Computed values

Crystal & Space group & System & Method & Remark & Result \\
\hline
ordered Mg$_{0.5}$Zn$_{0.5}$O & Pmc2$_{1}$, no. 26 & $\mathrm{K_{i}}$, chemically ordered alloy, growth conditions giving the lowest formation energy, Δμ(K) = -0.62 eV with respect to elemental K & r2SCAN with HSE06 band edges & a lower state may be missing; the host itself is unstable; the chemical potentials are unsure; not checked against measurements & formation energy at the VBM for charge state +1 0.88 eV; defect formation enthalpy with the Fermi energy at midgap 2.82 eV \\
ordered Mg$_{0.125}$Zn$_{0.875}$Se & F$\bar{4}$3m, no. 216 & $\mathrm{B_{Se}}$, ordered alloy, 16e site, 4 Zn neighbours at a mean 2.47 Å, pure elements as reservoirs & HSE06 hybrid DFT & not checked against measurements & formation energy at the VBM for charge state -2 9.47 eV \\
hexagonal lanthanum oxide & - & $\mathrm{Au_{La}}$, growth conditions chosen to minimise the dopant's formation energy, chemical potentials of 0 eV (Au) and -7.53 eV (La) referenced to the elements & r2SCAN with HSE06 band edges & not checked against measurements & formation energy at the VBM for charge state +4 -1.76 eV; formation energy at the VBM for charge state +3 -1.32 eV; formation energy at the VBM for charge state +2 -0.59 eV; formation energy at the VBM for charge state 0 1.74 eV; formation energy at the VBM for charge state -1 4.47 eV; formation energy at the VBM for charge state -2 6.28 eV \\
ordered In$_{0.125}$Al$_{0.875}$N & Cm, no. 8 & $\mathrm{Re_{Al}}$, ordered alloy, Wyckoff 4b, NN: 4 N, d$_{avg}$ = 1.90 Å, Δμ$_{i}$ = 0 vs. pure elements & HSE06 hybrid DFT & a hybrid suits this metal reservoir poorly; not checked against measurements & formation energy at the VBM for charge state 0 6.82 eV; formation energy at the VBM for charge state -1 10.72 eV \\
Ge4SeS3 & P-1 & Te on S's site, an ordered alloy, on the 2i site with 3 Ge neighbours at a mean 2.43 Å, in the growth that favours it most, with chemical potentials relative to the elements of -0.13 eV for Te and -0.6 eV for S & r2SCAN+rVV10 with HSE06 band edges & not converged with the cell's size; not checked against measurements & formation energy at the VBM for charge state 0 0.30 eV; defect formation enthalpy with the Fermi energy at midgap 0.30 eV \\
ferroelectric lithium niobate & R3c, no. 161 & $\mathrm{Pt_{i}}$, at the chemical-potential limit giving the lowest formation energy, Δμ(Pt) = 0 eV (elemental reference) & r2SCAN with HSE06 band edges & a lower state may be missing; an unsure finite-size correction; the guest may have taken a host atom's site; not checked against measurements & formation energy at the VBM for charge state +6 -10.21 eV; formation energy at the VBM for charge state +5 -9.58 eV; formation energy at the VBM for charge state +4 -8.58 eV; defect formation enthalpy with the Fermi energy at midgap 1.48 eV \\
rhombohedral bismuth selenide & R$\bar{3}$m, no. 166 & $\mathrm{N_{Se}}$, at the 6c position, 3 × Bi at ⟨d⟩ = 2.85 Å, under the growth limit most favourable to the dopant (Δμ_N = -1.03 eV, Δμ_Se = -0.73 eV, zero = pure element) & r2SCAN+rVV10 with HSE06 band edges + a hydrogenic model with r2SCAN's band mass & not checked against measurements & formation energy at the VBM for charge state 0 3.56 eV \\
ordered In$_{0.5}$Al$_{0.5}$P & P$\bar{4}$m2, no. 115 & $\mathrm{Pd_{i}}$, at the chemical-potential limit giving the lowest formation energy, Δμ(Pd) = -0.79 eV (elemental reference) & r2SCAN with HSE06 band edges & a lower state may be missing; not checked against measurements & formation energy at the VBM for charge state +1 1.29 eV; formation energy at the VBM for charge state 0 1.51 eV; defect formation enthalpy with the Fermi energy at midgap 1.51 eV \\
ordered Ga$_{0.75}$Al$_{0.25}$P & P$\bar{4}$3m, no. 215 & $\mathrm{Ag_{Ga}}$, ordered alloy, at the chemical-potential limit that minimizes the defect formation energy, μ_Ag = 0 eV and μ_Ga = -0.97 eV referenced to the elements & r2SCAN with HSE06 band edges & not checked against measurements & formation energy at the VBM for charge state +1 1.98 eV; formation energy at the VBM for charge state 0 2.09 eV; formation energy at the VBM for charge state -1 2.72 eV; formation energy at the VBM for charge state -2 3.87 eV; defect formation enthalpy with the Fermi energy at midgap 1.58 eV \\
ordered In$_{0.25}$Al$_{0.75}$As & P$\bar{4}$3m, no. 215 & $\mathrm{Y_{Al}}$, ordered alloy, at the chemical-potential limit that minimizes the defect formation energy, μ_Y = -2.86 eV and μ_Al = -0.47 eV referenced to the elements & r2SCAN with HSE06 band edges & not checked against measurements & formation energy at the VBM for charge state 0 1.88 eV; defect formation enthalpy with the Fermi energy at midgap 1.88 eV \\
c-boron arsenide & - & substitutional Er on the B site, at the chemical-potential limit giving the lowest formation energy, Δμ(Er) = -3.52 eV, Δμ(B) = -0.24 eV (elemental references) & r2SCAN with HSE06 band edges & not converged with the cell's size; the guest's 4f shell is frozen; not checked against measurements & formation energy at the VBM for charge state +2 6.17 eV; formation energy at the VBM for charge state +1 6.49 eV; formation energy at the VBM for charge state 0 7.05 eV; defect formation enthalpy with the Fermi energy at midgap 7.05 eV \\
GaAl3P4 & P-43m & Si on Al's site, an ordered alloy, in the growth that favours it most, with chemical potentials relative to the elements of -0.25 eV for Si and -1.38 eV for Al & r2SCAN with HSE06 band edges + a hydrogenic model with r2SCAN's band mass & not checked against measurements & formation energy at the VBM for charge state 0 0.93 eV \\